| crystal | symmetry | case | theory | result | experimental value |
|---|---|---|---|---|---|
| Tl2ZnSnS4 | I-42m | - | r²SCAN+rVV10 | band centre from the valence band top (filled shells, Sn 5s) -8.55 eV; electrons per atom (filled shells, Sn 5p) 2.0; electrons per atom (filled shells, S 3p) 4.7; band centre from the valence band top (filled shells, S 3p) -2.48 eV | - |
| Ru₆Ga₅Sb | Immm | 99Ru Mössbauer effect | r2SCAN | mean isomer shift against Ru metal -0.64 mm/s | - |
| CaIn₆Ga | P4/mmm | - | r2SCAN | width of hyperbolic range 0.00 eV; mean interband ε2 from 800 to 2500 nm 75 | - |
| CeCuSn | P6₃mc | - | r2SCAN | sizes of spin moments (with spin-orbit coupling, Ce) 1.00 μB | - |
| Rb₂PbPuBr₈ | P2/m | - | r²SCAN+U | field gradient Vzz (Rb) -3.58 ×10²¹ V/m²; field gradient's asymmetry (Rb) 0.38; quadrupole coupling size (Rb) 11.6 MHz; highest NQR line (Rb) 5.92 MHz; field gradient Vzz (Pb) -37.0 ×10²¹ V/m²; field gradient's asymmetry (Pb) 0.24 | - |
| Nb₃MoO₈ | Cm | - | r²SCAN+U | energy above hull 108 meV/atom; density 5.01 g/cm³ | - |
| YAcO2S | P4mm | - | r2SCAN | field gradient Vzz (Y) 7.44 ×10²¹ V/m²; field gradient's asymmetry (Y) 0.00; field gradient Vzz (Ac) 21.4 ×10²¹ V/m²; field gradient's asymmetry (Ac) 0.00; field gradient Vzz (O) 0.76 ×10²¹ V/m²; field gradient's asymmetry (O) 0.12 | - |
| FrMoF₆ | Immm | - | r²SCAN+U | site moments (Mo) 0.53 μB | - |
| CeHICl | P6₃mc | - | r²SCAN+rVV10 | other spins edge below the valence band top 1.69 eV; other spins edge above the conduction band bottom 0.78 eV | - |
| ferroelectric lithium niobate | - | - | r²SCAN shifted to the HSE06 gap | refractive index at long wavelengths 2.17; electronic permittivity 4.69; refractive index at 589 nm 2.23; birefringence at long wavelengths 0.098; birefringence at 589 nm 0.107; Abbe number 26 | refractive index 2.29 (single crystal, at 633 nm, listed as n0), electronic permittivity 4.5 (single crystal, at 1060 nm, square of refractive index at 1.06 um), size of the birefringence 0.09 (single crystal, at 589 nm) |
| KYB₁₂ | Fm3̄m | - | r2SCAN | interband ε2 (3 eV) 8.1; interband ε2 (5 eV) 7.6 | - |
| MgAgGa₂ | P4/mmm | - | r2SCAN | shear modulus 16.4 GPa; Young's modulus 45.7 GPa; Poisson ratio 0.39; density 6.46 g/cm³; hydrostatic bulk modulus 69.9 GPa; universal anisotropy index 3.6 | - |
| TbGa2 | P6/mmm | - | r2SCAN | electrons per atom (filled shells, Tb 5d) 2.0; band centre from the Fermi level (filled shells, Tb 5d) -2.04 eV; electrons per atom (filled shells, Ga 4s) 0.9; band centre from the Fermi level (filled shells, Ga 4s) -7.24 eV; electrons per atom (filled shells, Ga 4p) 2.3; band centre from the Fermi level (filled shells, Ga 4p) -2.82 eV | - |
| NaCo₂As₃O₁₀ | P1̄ | - | r²SCAN+U | largest spin moment within a sphere 2.62 μB | - |
| Ta₄GeB | P4/mcc | - | r2SCAN | computed band gap 0.00 eV | - |
| YCu₂Zn₄ | I4/mmm | - | r2SCAN | states at the Fermi level per eV per atom of its element (Y 4d) 0.64; states at the Fermi level per eV per atom of its element (Cu 3d) 0.089; states at the Fermi level per eV per atom of its element (Zn 3d) 0.007 | - |
| Sc₄IrPd₂Ag | R3̄m | - | r2SCAN | mean Bader basin volume (Sc) 10.8 Å³; mean Bader basin volume (Ir) 27.7 Å³; mean Bader basin volume (Pd) 24.5 Å³; mean Bader basin volume (Ag) 24.4 Å³ | - |
| FrRb₂TaTe₄ | I4̄2m | - | r²SCAN+rVV10 | electron mass (in the ab plane) 0.99 m_e; electron mass (along c) 0.73 m_e | - |
| NbNiP₈ | P3̄1c | - | r2SCAN | mean Bader basin volume (Nb) 13.5 Å³; mean Bader basin volume (Ni) 10.7 Å³; mean Bader basin volume (P) 16.1 Å³ | - |
| C₈H₁₃ClN₄O₃ | C2 | - | r²SCAN+rVV10 | shear modulus 10.9 GPa; Young's modulus 28.4 GPa; Poisson ratio 0.30; density 1.60 g/cm³; hydrostatic bulk modulus 18.0 GPa; universal anisotropy index 2.6 | - |
| KHF | C2/m | - | r²SCAN+rVV10 shifted to the HSE06 gap | refractive index at 589 nm (at 28° from c) 1.35; refractive index at 589 nm (along b) 1.35; refractive index at 589 nm (at 27° from a) 1.39 | - |
| BaSr2PbS4 | Imma | - | r²SCAN+rVV10 | volume 28.4 Å³/atom | - |
| Y₃Mg₃N | Fd3̄m | - | r2SCAN | absorption of a small sphere in water (400 to 700 nm) 24 μm²/μm³; absorption of a small sphere in water (700 to 1350 nm) 5.4 μm²/μm³ | - |
| Ba₃Ru₂O₉ | R3̄c | - | r2SCAN | computed whole band gap of the insulating spin 1.72 eV | - |